Calculated properties

CaZrSb2 (space group P-3m1), (01-12) surface | r2SCAN meta-GGA | work function 3.9 eV
CrNbO4 (space group Cmmm) | r2SCAN+U | volume 11 Å³ per atom
MgOsB2 (space group Pnma) | r2SCAN meta-GGA | energy of formation -0.2 eV per atom
Tl<sub>2</sub>Ti<sub>5</sub>O<sub>11</sub> (space group P2<sub>1</sub>/m) | r2SCAN+U | energy of formation -2.9 eV per atom
Sc<sub>2</sub>NiRu (space group Fm-3m), (311) face | r2SCAN meta-GGA | work function 3.4 eV
CuPt-ordered GaAs<sub>0.5</sub>P<sub>0.5</sub> (space group R3m) | r2SCAN meta-GGA | volume 21 Å³ per atom
Ti<sub>5</sub>S<sub>8</sub> (space group C2/m) | r2SCAN meta-GGA | volume 18 Å³ per atom
TiSn4Ge3O12 (space group R-3) | r2SCAN meta-GGA | density 4.95 g/cm³ | energy above competing phases 22 meV/atom | cohesive energy 5.04 eV/atom
V<sub>2</sub>O<sub>5</sub> (space group P321) | r2SCAN+D4 | density 2.41 g/cm³ | energy above competing phases 84 meV/atom [observed: V2O5 (orthorhombic, Pmmn): density 3.35 g/cm³ (theoretical density)]
Ca2Pb3V3O12F (space group P63/m), no spin | r2SCAN meta-GGA | volume 15 Å³ per atom
Hf4Ti2C2N3 (space group C2/m), dilute Cu solute | DFT (PBEsol) | heat of solution of Cu 2.11 eV | heat of solution of Cu at saturation 2.30 eV | change of volume by one atom of Cu 8.5 Å³ | excess of the heat at saturation over that from the element 0.18 eV
LiSc<sub>2</sub>Ti<sub>2</sub>N<sub>5</sub> (space group P4<sub>1</sub>), element: Cu | the filling of voids (r2SCAN) | Cu atoms taken up per formula unit 1
Al2Ge5O13 (space group P-1) | HSE06 hybrid DFT | calculated least direct gap 4.83 eV
Ca<sub>3</sub>MoO<sub>6</sub> (space group R-3c) | r2SCAN+U | volume 13 Å³ per atom
CsGaC<sub>9</sub>Te<sub>2</sub> (space group P2<sub>1</sub>/c) | r2SCAN+rVV10 | energy of formation -0.2 eV per atom
Hg<sub>3</sub>Ti<sub>5</sub>Br<sub>10</sub> (space group Cm), start: r²SCAN | GW (G0W0@r2SCAN) | calculated band gap 1.0 eV